At the DFT-r2SCAN level, La4In3Sn in I4/mmm, No. 139 shows an interband ε2 (0.5 eV) of 37, an interband ε2 (0.75 eV) of 42, an interband ε2 (1 eV) of 50, an interband ε2 (1.25 eV) of 37, an interband ε2 (1.5 eV) of 31 and an interband ε2 (2 eV) of 19. According to DFT-r2SCAN, LaNi4Si4 in I4/m, No. 87 has an interband ε2 (0.5 eV) of 32, an interband ε2 (0.75 eV) of 26, an interband ε2 (1 eV) of 17, an interband ε2 (1.25 eV) of 17, an interband ε2 (1.5 eV) of 17 and an interband ε2 (2 eV) of 25. According to DFT-r2SCAN, HfFeIr4Zn2 in P4/mmm, No. 123 has an interband ε2 (0.5 eV) of 21, an interband ε2 (0.75 eV) of 18, an interband ε2 (1 eV) of 19, an interband ε2 (1.25 eV) of 23, an interband ε2 (1.5 eV) of 31 and an interband ε2 (2 eV) of 25. According to DFT-r2SCAN, V6AlGe in Pm-3, No. 200 has an interband ε2 (0.5 eV) of 84, an interband ε2 (0.75 eV) of 43, an interband ε2 (1 eV) of 40, an interband ε2 (1.25 eV) of 38, an interband ε2 (1.5 eV) of 35 and an interband ε2 (2 eV) of 31. According to DFT-r2SCAN, Pu2Os3Si in R-3m, No. 166 has an interband ε2 (0.5 eV) of 107, an interband ε2 (0.75 eV) of 65, an interband ε2 (1 eV) of 50, an interband ε2 (1.25 eV) of 50, an interband ε2 (1.5 eV) of 41 and an interband ε2 (2 eV) of 28. According to DFT-r2SCAN, Pd3Au2Zn2 in R-3m, No. 166 has an interband ε2 (3 eV) of 9.3 and an interband ε2 (5 eV) of 4.8. According to DFT-r2SCAN, Ni6RhZn in P4/mmm, No. 123 has an interband ε2 (0.5 eV) of 61, an interband ε2 (0.75 eV) of 69, an interband ε2 (1 eV) of 66, an interband ε2 (1.25 eV) of 43, an interband ε2 (1.5 eV) of 32 and an interband ε2 (2 eV) of 24. According to DFT-r2SCAN, YSiB in P-6m2, No. 187 has an interband ε2 (0.5 eV) of 7.5, an interband ε2 (0.75 eV) of 40, an interband ε2 (1 eV) of 33, an interband ε2 (1.25 eV) of 28, an interband ε2 (1.5 eV) of 25 and an interband ε2 (2 eV) of 21. According to DFT-r2SCAN, Pt5InTe in P4/mmm, No. 123 has an interband ε2 (0.5 eV) of 36, an interband ε2 (0.75 eV) of 37, an interband ε2 (1 eV) of 34, an interband ε2 (1.25 eV) of 41, an interband ε2 (1.5 eV) of 39 and an interband ε2 (2 eV) of 30. At the DFT-r2SCAN level, KNa3Zn2Ge2 in Pm, No. 6 shows an interband ε2 (0.5 eV) of 1.2, an interband ε2 (0.75 eV) of 2.2, an interband ε2 (1 eV) of 3.2, an interband ε2 (1.25 eV) of 2.4, an interband ε2 (1.5 eV) of 5.1 and an interband ε2 (2 eV) of 17. At the DFT-r2SCAN level, TbCu4Au in F-43m shows an interband ε2 (0.5 eV) of 165, an interband ε2 (0.75 eV) of 54, an interband ε2 (1 eV) of 25, an interband ε2 (1.25 eV) of 7.6, an interband ε2 (1.5 eV) of 6.3 and an interband ε2 (2 eV) of 12. According to DFT-r2SCAN, Ru5PdGa6 in Immm has an interband ε2 (3 eV) of 12 and an interband ε2 (5 eV) of 6.2. At the DFT-r2SCAN level, Nb5Ru6Zn in Cmmm, No. 65 shows an interband ε2 (3 eV) of 32 and an interband ε2 (5 eV) of 15. At the DFT-r2SCAN level, LaScZn17 in R3m, No. 160 shows an interband ε2 (3 eV) of 18 and an interband ε2 (5 eV) of 5.5. According to DFT-r2SCAN, Sr2Pt6SnSi in C2/m has an interband ε2 (0.5 eV) of 45, an interband ε2 (0.75 eV) of 40, an interband ε2 (1 eV) of 33, an interband ε2 (1.25 eV) of 25, an interband ε2 (1.5 eV) of 21 and an interband ε2 (2 eV) of 18. According to DFT-r2SCAN, SrY2Ag3 in P4/mmm, No. 123 has an interband ε2 (3 eV) of 6.9 and an interband ε2 (5 eV) of 5.1.